Computed values

| Formula | Space group | measured | Method | Remark | Result |
|---|---|---|---|---|---|
| rhombohedral CaIn2SnO6 (calcium indium tin oxide) | R3, #146 | - | r²SCAN | without LO-TO splitting | highest Γ-point phonon frequency 617 1/cm |
| hexagonal Ta5MoN6 (tantalum molybdenum nitride) | P-6, #174 | - | GGA-PBEsol | - | lowest q = 0 optical phonon frequency ν_opt (minus sign if imaginary) 145.2 1/cm; phonon resistivity ρph perpendicular to c at room temperature 58.19 micro-ohm cm; phonon-limited resistivity along the c axis at room temperature 61.35 micro-ohm cm; λ 0.430; mean free path of electrons at room temperature 4.402 nm |
| tetragonal Cu2YGeSi | I4mm, #107 | - | HSE12s | - | calculated bandgap energy 0.00 eV |
| hexagonal copper(II) sulfide | P63mc, #186 | CuS (covellite, P63/mmc): density = 4.68 g/cm³ (specific gravity) | r²SCAN | - | lattice parameter along the a axis 3.636 Å; unit cell dimension c 24.10 Å; theoretical density 4.603 g cm⁻³; average nearest-neighbor distance 2.234 Å; shortest bond length from S to its first coordination sphere 2.229 Å; longest S–X distance (X = first-shell neighbor) 2.244 Å |